Computed values

compound  symmetry  system  functional  remark  result
orthorhombic NiSi (nickel monosilicide)  Pnma  Al replacing Ni  PBEsol + defect scattering theory  not checked against measurements  Δρ0,avg/c in the dilute limit 16.2 μΩ cm per at.%
an adlayer of CO on Mo/N-terminated β-Mo2N(001)  -  1.08 nm² cell  rev-vdW-DF2  -  work function at an adsorbate density of 0.9 nm⁻² 4.50 eV; mean atoms-in-molecules (Bader) net charge per adsorbate at 0.9 per square nanometre -1.09 e; work function at an adsorbate density of 3.7 nm⁻² 5.08 eV; mean atoms-in-molecules (Bader) net charge per adsorbate at 3.7 per square nanometre -1.15 e; work function at an adsorbate density of 5.6 nm⁻² 5.19 eV; mean atoms-in-molecules (Bader) net charge per adsorbate at 5.6 per square nanometre -1.21 e
V_O defect in the interface region of a-Al2O3 on a-In3GaZn2O8  -  6.7 Å into the amorphous In3GaZn2O8 from interface 2, total charge +2, reaction: H in the O vacancy + H on a nearby anion → the vacancy + H2  HISS  one path at one site in one model; an end point may not be fully relaxed; the end differs between HSE06 and r2SCAN; not checked against measurements  reverse activation energy 0.62 eV; reaction energy -0.34 eV
c-silicon  -  defect pair of a substitutional C atom and a substitutional Au atom, charge -1, spin 1, about C3v symmetry, nucleus: Si with 3 Si at 2.35 Å and 1 Au at 2.47 Å, 2.47 Å from the atom with the most spin, mean of 3 alike  HSE06  the isotropic part lacks core polarization  eigenvalue of A(²⁹Si) closest to zero -80.5 MHz; ²⁹Si A-tensor principal component of second-largest magnitude -81.0 MHz; ²⁹Si principal hyperfine coupling constant of largest magnitude -124 MHz
a-In-Ga-Zn-O (In:Ga:Zn = 2:1:3) containing an O_i defect  -  at a site where it rests at charge 0 as a peroxide ion, with O bonded to Zn at 1.95 Å, Zn at 2.13 Å, In at 2.24 Å, and O bonded to Zn at 2.02 Å, Ga at 2.16 Å, Zn at 2.47 Å  HSE06  a learned potential made the glass; not checked against measurements, and a related check on crystals missed; a single hole may be bound too weakly; one site in one model; includes a lasting rearrangement of the glass; a lower form of another sort isn't counted  (2-/-) charge transition level below the CBM 1.22 eV; (2-/-) charge transition level above the VBM 1.00 eV
amorphous GaZnO_x (Ga/Zn = 1/2)  -  Ga atom (bonded to 4 O; 3.05 Å from the defect) at an O vacancy holding one H (charge -1; as H on metal; the missing O was bonded to 1 Ga and 3 Zn; nearest metals Zn at 1.5 Å, Zn at 1.6 Å, Zn at 1.8 Å, Zn at 2.0 Å and Zn at 3.3 Å)  r2SCAN  such values missed their lab check; a learned potential made the glass; metals trap two of the electrons, and in HSE06 such forms are almost never as stable as charge +1  C_Q (e²qQ/h) of ⁷¹Ga 17.5 MHz; quadrupolar asymmetry parameter ηQ 0.68
zinc-blende aluminum phosphide  -  Zn replacing Al, charge -1, no free-carrier scattering, 1e20 defects/cm³  HSE06 (partly with r2SCAN force constants) + T-matrix and Boltzmann transport  the same calculation in r2SCAN missed its lab check on dopants that give free carriers; the defect's scattering is probably a little low  LTC at 300 K with the defect modelled solely by changes in interatomic force constants 88.1 W m-1 K-1
two-atom system of uncharged C and Lu in free space  -  lowest electronic state found, head-on collision, by centre-of-mass energy  scalar-relativistic CCSD(T)  not checked against measurements; less sure, as one determinant describes the pair poorly  distance of closest approach r0 at E = 10 eV 1.246 angstrom
deprotonation of [PdCl2(H2O)2] to [PdCl2(OH)(H2O)]⁻ and H⁺ in aqueous solution  -  -  LC-ωPBE-D3(BJ)/SMD//B3LYP-D4 with no outer waters and a literature proton hydration energy  the same calculation in ωB97M-V/SMD missed its lab check; the method's mean absolute error on like measurements is 4.1 log units  negative base-10 logarithm of the acid dissociation constant at 25 °C 7.8
neutral aqueous hydrolysis of Si(OH)3-Cl at the Si–Cl bond  -  3 further explicit waters, in pure water, associative path  PBE0-D3(BJ)/SMD//B3LYP-D4  this method missed its lab check; the change with temperature is unreliable  log10(k_Eyring/s⁻¹) per bond at 80 °C in pure water 5.1; log10(k_Eyring/s⁻¹) per bond at 160 °C in pure water 5.0
Hf–O bond cleavage by F⁻ in the hafnium silicate cluster model HfF3-OSi(OH)3 in aqueous solution  -  3 further explicit waters, etchant at 1 mol/L, a path on which the metal first binds the new group  PBE0-D3(BJ)/SMD//B3LYP-D4  this method missed its lab check; the change with temperature is unreliable; rough, as its top isn't a saddle; the metal has fewer neighbors than in many solids, so may react far more easily than its film; the metal may hold too few waters; ωB97M-V's barriers on metals are below measured ones; forms with a further bridge, which can be much lower, were left out  log10 k (Eyring, per bond, k in s⁻¹, 80 °C, 1 M etchant) 5.5
freestanding HfO2 membrane with (001) faces and 6 cation layers, derived from the monoclinic P21/c polymorph  -  with 2 NH3 taken up on each face per 26 Å² cell  one-shot HSE06 on r2SCAN+rVV10 orbitals and geometries  not checked against measurements; the lowest empty level may be a vacuum state; sensitive to the arrangement of H; the k-mesh can miss a band edge  Eea averaged over the two sides 0.66 eV; calculated bandgap energy (counting any surface states) 4.4 eV